Ag-Zn-Al compound AgZn6Al2 (C2/m) by r2SCAN -> interband ε2 (0.5 eV) 22, interband ε2 (0.75 eV) 12, interband ε2 (1 eV) 13, interband ε2 (1.25 eV) 20, interband ε2 (1.5 eV) 32, interband ε2 (2 eV) 43
C15 HfZn2 (Fd-3m) by r2SCAN -> interband ε2 (3 eV) 8.9, interband ε2 (5 eV) 9.3
MgCo4Sn6 (I-42m) by r2SCAN -> interband ε2 (0.5 eV) 24, interband ε2 (0.75 eV) 13, interband ε2 (1 eV) 15, interband ε2 (1.25 eV) 16, interband ε2 (1.5 eV) 16, interband ε2 (2 eV) 19
Li-Au-Zn compound Li3Au3Zn2 (Immm) by r2SCAN -> interband ε2 (3 eV) 7.0, interband ε2 (5 eV) 4.1
rubidium rhodium chloride (Rb2RhCl6) (Fm-3m) by r2SCAN+rVV10 -> interband ε2 (3 eV) 1.7, interband ε2 (5 eV) 4.7
CaSi (Cmcm) by r2SCAN -> interband ε2 (0.5 eV) 14, interband ε2 (0.75 eV) 11, interband ε2 (1 eV) 7.4, interband ε2 (1.25 eV) 4.9, interband ε2 (1.5 eV) 5.0, interband ε2 (2 eV) 9.5
magnesium ruthenium silicide (MgRu3Si2) (P4/mmm) by r2SCAN -> interband ε2 (0.5 eV) 23, interband ε2 (0.75 eV) 23, interband ε2 (1 eV) 11, interband ε2 (1.25 eV) 11, interband ε2 (1.5 eV) 8.3, interband ε2 (2 eV) 7.9
VMnAl (P4/nmm) by r2SCAN -> interband ε2 (0.5 eV) 45, interband ε2 (0.75 eV) 42, interband ε2 (1 eV) 23, interband ε2 (1.25 eV) 23, interband ε2 (1.5 eV) 23, interband ε2 (2 eV) 25
CaPd2Al3 (Cmcm) by r2SCAN -> interband ε2 (3 eV) 12, interband ε2 (5 eV) 6.4
Zr-Ni-Al compound Zr2NiAl3 (P6_3/mmc) by r2SCAN -> interband ε2 (0.5 eV) 51, interband ε2 (0.75 eV) 43, interband ε2 (1 eV) 32, interband ε2 (1.25 eV) 24, interband ε2 (1.5 eV) 21, interband ε2 (2 eV) 21
La-Ni-Rh-Sn compound La2NiRhSn4 (Amm2) by r2SCAN -> interband ε2 (0.5 eV) 45, interband ε2 (0.75 eV) 29, interband ε2 (1 eV) 19, interband ε2 (1.25 eV) 17, interband ε2 (1.5 eV) 18, interband ε2 (2 eV) 15
nickel platinum oxide (NiPtO4) (I4_1md) by r2SCAN+U -> interband ε2 (3 eV) 5.3, interband ε2 (5 eV) 7.6
Ba-Zn-Ga-Sn compound BaZn2GaSn (I4mm) by r2SCAN -> interband ε2 (3 eV) 17, interband ε2 (5 eV) 5.8
Ca2NiRh (R3m) by r2SCAN+rVV10 -> interband ε2 (3 eV) 9.2, interband ε2 (5 eV) 3.3
calcium iridium copper germanide (Ca2Ir4CuGe3) (P-4m2) by r2SCAN -> interband ε2 (3 eV) 12, interband ε2 (5 eV) 5.8
Nb-Pd-Cu compound Nb2Pd9Cu (P4/mmm) by r2SCAN -> interband ε2 (3 eV) 25, interband ε2 (5 eV) 6.7